RPBE//r2SCAN+rVV10 run on bare HfN(100) following fluorine adsorption, 14.7 × 10¹⁴ cm⁻² F added, 0.81 nm² supercell (remark: a rebuilt layer, which a real surface needn't reach; r2SCAN+rVV10's magnetism here may be an artefact) finished: work function Φ = 5.53 eV, shift in work function (ΔΦ) caused by the surface modification = 3.31 eV
RPBE//r2SCAN+rVV10 run on H-covered InN(0001)-(2×2) surface with N adatoms, reaction GaCl3(g) + H* → GaCl2* + HCl(g) (exchange with a surface group; the molecule's Cl atom bonds to the surface group's H atom, and the rest of the molecule stays on the surface) at a surface N adatom, 1.30 nm² supercell (remark: not checked against measurements) finished: reactant adsorption energy (negative if bound) = -1.80 eV, reaction energy after desorption of the gaseous product, relative to the separated reactants = 0.59 eV
r2SCAN-D4/SMD//B3LYP-D4 with no outer waters run on aqueous conversion of [Hg(C2H3O2)2(H2O)2] (distorted seesaw, singlet, ligand bound by 2 carboxyl O) to [Hg(C2H3O2)2] (linear, singlet, ligand bound by 2 carboxyl O), balanced by liquid water; ligand, in any protonation state: acetate (remark: not checked against measurements) finished: ΔG⦵ at 25 °C = -6.9 kJ mol⁻¹
RPBE on rescaled r2SCAN geometries run on HfSi2 (Cmcm), free-standing (001) nanofilm (thickness 1.82 nm), number of atomic layers N = 10 (remark: not checked against measurements) finished: energy per atom relative to the bulk crystal at 0 K = 0.144 eV atom⁻¹, (E − E_bulk)/A at 0 K (A the nominal surface area) = 1.27 J m⁻²
LC-ωPBE-D3(BJ)/SMD//B3LYP-D4 run on aqueous cleavage of the Si-O bond of Si(OH)2-O in the ring Si(OH)2O(SiH2O) (a cluster model of strained SiO2) by two HF, associative mechanism, 3 additional explicit waters, preformed etchant complex at 1 mol/L (remark: this method missed its lab check) finished: complexation free energy at 25 °C (reactant complex minus separated reactants) = 24.0 kJ mol⁻¹, ΔG(separated reactants → TS1) for Si-F formation with 4 H transfers at 25 °C = 35.7 kJ mol⁻¹, G_rel of the intermediate (adduct, 25 °C, separated reactants as reference) = -7.4 kJ mol⁻¹, free energy of the product complex with respect to the isolated reactants at 25 °C = -90.4 kJ mol⁻¹
GGA-PBEsol run on Ti atom adsorbed on Si-terminated C54-TiSi2(011), top atoms shifted to the lowest form found in the cut's own cell, with a the shortest axis and c the longest (remark: the same calculation in r2SCAN missed its lab check on pure metals' adatoms; its lowest form is Si vacancy plus Si adatom plus Ti adatom; a lower path may exist; a lower form of the defect may exist; this form of the face wouldn't be stable in equilibrium) finished: migration barrier along [-100] = 1.48 eV, E_f + Em, diffusion ∥ [-100], stoichiometric, 300 °C = 1.77 eV, energy of the saddle point for diffusion in the [-100] direction with respect to the unreconstructed defect = 1.32 eV, Em (⊥ [-100]) = 1.51 eV, E_f + Em, diffusion ⊥ [-100], stoichiometric, 300 °C = 1.80 eV, diffusion barrier across [-100] measured from the lowest-energy metastable state on the pathway = 1.35 eV
transition-state theory on r2SCAN+rVV10 run on clean GaAs(110), strained by +1.5% in its plane, reaction AsH3(g) → AsH2* + H* (dissociative adsorption; AsH2 goes to the Ga atom and H to the As atom) at two bonded surface atoms (bare Ga and bare As), 1.39 nm² cell (remark: this method missed its lab check on barriers) finished: common logarithm of the barrier-crossing frequency per free site, in s⁻¹, from the gas at 1 Torr and 400 °C = -1.2, common logarithm of the barrier-crossing frequency per free site, in s⁻¹, from the gas at 1 Torr and 550 °C = -0.5, common logarithm of the barrier-crossing frequency per free site, in s⁻¹, from the gas at 1 Torr and 700 °C = 0.1, base-10 logarithm of the rate constant (s⁻¹) at 400 °C, with the adsorbed state as the initial state = 4.3, base-10 logarithm of the rate constant (s⁻¹) at 550 °C, with the adsorbed state as the initial state = 5.8, base-10 logarithm of the rate constant (s⁻¹) at 700 °C, with the adsorbed state as the initial state = 6.8
r2SCAN + Landauer transport run on the hcp Ru(0001) / 4 atomic planes of bcc Nb(110) / hcp Ru(0001) junction, listed from the bottom up, matched at 11:9:11 surface cells, strained by up to 0.2%, each crystal's close-packed rows turned from the last one's by 5° then 5° (remark: this method missed its lab check on sharp joins of pure metals; an idealized interface) finished: Sharvin-corrected specific resistance = 1.33 fΩ m², 1 − T̄ (T̄ = mean electron transmission probability) = 69.2 %, Landauer conductance per unit area = 0.5209 ×10¹⁵ S/m²